{"compound": "cubic LiBaTiNbO₆", "space_group": "F4̄3m", "method": "HSE06 hybrid DFT", "calculated lowest direct bandgap [eV]": 3.050}